Calculated properties

Compound & Symmetry & System & Method & Remark & Result \\
\hline
AgBSe$_{2}$ & I-42d, No. 122 & (102) surface & r²SCAN & - & γ$_{surf}$ 0.3 J/m^2 \\
Pb$_{2}$Te$_{5}$ & P1, No. 1 & - & HSE & - & hole Fermi surface complexity factor (HSE06) 1.7; HSE06 hole effective mass along the lightest direction 0.27 m₀; HSE06 hole effective mass along the heaviest direction 0.94 m₀; HSE06 minimum direct VB1–VB2 splitting near the VBM 0.32 eV; assured valence-band Fermi surface complexity factor N$_{v}$*K* from HSE06 1.4; assured valence-band density of states effective mass at the HSE06 level 0.52 m₀ \\
ZrWTc2 & Fm-3m & - & r²SCAN & - & G 119 GPa; Young's modulus 309 GPa \\
RaHfO$_{3}$ & Pm-3m, No. 221 & (100) surface & r²SCAN & - & γ$_{surf}$ 1.2 J/m^2 \\
RuRh8 & I4/mmm & - & r²SCAN & - & magnetic moment per atom 0.0 μB per atom \\
FePd$_{2}$ & P-3m1, No. 164 & (0001) surface & r²SCAN & - & γ$_{surf}$ 1.2 J/m^2 \\
Li5TaO5 & C2/m & Rh on Ta's site & the study of a defect (r2SCAN, along one configuration coordinate) & - & full width at half maximum of the defect emission at 300 K 0.70 eV; defect Huang-Rhys factor S 12.5 \\
RbNi$_{2}$S$_{2}$ & I4/mmm, No. 139 & - & r²SCAN & - & D$_{calc}$ 4.64 g/cm^3; E$_{hull}$ (compound itself excluded from the hull) 55 meV atom⁻¹; cohesive energy E$_{c}$ 3.93 eV atom⁻¹; density of states at the Fermi level 0.55 per eV per atom \\
La$_{2}$PI$_{2}$ & P-3m1, No. 164 & - & r2SCAN+rVV10 & - & formation energy -1.8 eV atom⁻¹ \\
CaMgGe3O8 & R-3m & no spin & r²SCAN & - & volume per atom 13 Å3/atom \\
Zn$_{2}$TeSe & R3m, No. 160 & bands: hse06, direction: fastest, kelvin: 300, field: 100, length: 50 & ensemble Monte Carlo (on r2SCAN's valleys corrected by HSE06) & - & maximum electron drift velocity 1.56 10⁷ cm/s; electric field to reach 90% of the maximum electron drift velocity 19 kV/cm; field E$_{peak}$ of maximum electron drift velocity 25 kV/cm; drop in electron drift velocity from its peak to its value at twice the peak field 29 %; electron drift velocity under an applied field of 100 kV/cm 0.76 10⁷ cm/s; average carrier energy for electrons under a 100 kV/cm applied field 1.107 eV \\
Mg$_{4}$HgS$_{5}$ & I-4, No. 82 & - & r²SCAN & - & magnetic moment per atom 0.0 μB per atom \\
Ga$_{15}$PN$_{16}$ & Im-3m, No. 229 & - & r2SCANh & - & magnetic moment per atom 0.0 μB per atom \\
ScSbS$_{3}$ & P2$_{1}$/m, No. 11 & neutral S vacancy & r2SCAN+rVV10 & - & net moment change per monovacancy (ΔM$_{vac}$) 0.00 Bohr magnetons \\
CdGa$_{4}$As$_{4}$S & I-4, No. 82 & - & r²SCAN & - & D$_{calc}$ 5.15 g/cm^3; E$_{hull}$ (compound itself excluded from the hull) 88 meV atom⁻¹; cohesive energy E$_{c}$ 3.11 eV atom⁻¹ \\
chalcopyrite ZnGeSb$_{2}$ & - & interstitial H atom & r2SCAN, against HSE06's band edges & - & defect donor level below the conduction band edge 0.17 eV; distance of the deepest charge transition level from the closer band edge 0.17 eV; acceptor level above the VBM 0.34 eV; ΔE$_{form}$(H_i, q = +1) at the VBM 1.57 eV \\
Na$_{2}$ReBr$_{6}$ (sodium hexabromorhenate(IV)) & P-31m, No. 162 & - & r2SCAN+rVV10 & - & magnetic moment per atom 0.0 μB per atom \\
Mg2CdSe3 & Cmc21 & - & r2SCAN+rVV10 & - & computed electronic band gap 2.5 eV \\
Nb3GaN & Cmcm & - & the RPA on formation and cohesion (on r2SCAN's orbitals) & - & ΔE$_{f}$^RPA -0.77 eV atom⁻¹; RPA atomization energy per atom 6.45 eV atom⁻¹ \\
La$_{3}$InTe$_{2}$ & Immm, No. 71 & (010) surface & r²SCAN & - & electron work function 3.3 eV \\
Pd15TcSe32 & P-1 & - & r²SCAN & - & D$_{calc}$ 7.03 g/cm^3; E$_{hull}$ (compound itself excluded from the hull) 47 meV atom⁻¹; cohesive energy E$_{c}$ 3.39 eV atom⁻¹; density of states at the Fermi level 0.16 per eV per atom \\
MgCdSe2 & I-42d & - & DD-r2SCANH with spin-orbit coupling & - & lowest direct band-to-band transition energy minus band gap in DD-r2SCANH 0.00 eV \\
SrCdAl$_{3}$ & I-4m2, No. 119 & - & r²SCAN & - & formation energy -0.3 eV atom⁻¹ \\
Ag$_{2}$HgSnSe$_{3}$S & Cm, No. 8 & (11-1) surface & r2SCAN+rVV10 & perhaps lowered by a distortion & γ$_{surf}$ 0.4 J/m^2 \\
Sm2As4O9 & P-1 & - & HSE & 4f levels left out & computed electronic band gap 4.4 eV \\
Ba$_{3}$FeNb$_{2}$O$_{9}$ & P-3m1, No. 164 & - & r²SCAN & - & computed electronic band gap 0.5 eV \\
LiAgIn2S4 & I-4 & - & r2SCAN+rVV10 & - & magnetic moment per atom 0.0 μB per atom \\
Ta4NbC4 & I4/m & (001) surface & r²SCAN & on (001), O next to Ta, H to Nb and Ta & final-state energy for H$_{2}$O dissociation onto adjacent sites (r2SCAN) -1.65 eV \\
PbTe$_{3}$ & P4/mmm, No. 123 & - & HSE06+D3 & - & magnetic moment per atom 0.0 μB per atom \\
Pr$_{2}$NiO$_{4}$ & I4/mmm, No. 139 & - & r2SCAN+U & - & surface V_O formation energy 5.19 eV \\
Hg$_{8}$Zn$_{3}$TiTe$_{12}$ & P1, No. 1 & - & r2SCAN+rVV10 & - & computed electronic band gap 0.0 eV \\
HgZn3S4 & Pmn21 & - & the study of doping limits (r2SCAN+rVV10, against HSE06's band edges) & - & n-type pinning energy below the CBM 0.33 eV; p-type doping limit relative to the valence band maximum -0.24 eV \\